Calculated properties

Sr(NO3)2 in Pa-3, No. 205, Y-on-Sr substitution (YSr)
functional: r2SCAN with HSE06 band edges
(+1/0) level relative to the valence band maximum: 4.22 eV
(+1/0) level's depth below the conduction band minimum: 1.66 eV
(0/-1) level relative to the valence band maximum: 4.84 eV
(0/-1) level's depth below the conduction band minimum: 1.04 eV